{"compound": "melt-quenched amorphous InGaZnO4 (quench rate 3 K/ps)", "system": "Zn atom (neighbours O at 1.94, 1.95, 2.03 and 2.09 Å; nearest metal Zn at 2.67 Å), quenched structure 4, no defects", "method": "r2SCAN ΔSCF", "remark": "not checked against measurements; a learned potential made the glass", "Zn 2p core-level binding energy shift relative to the Zn average in the defect-free film [eV]": 0.27}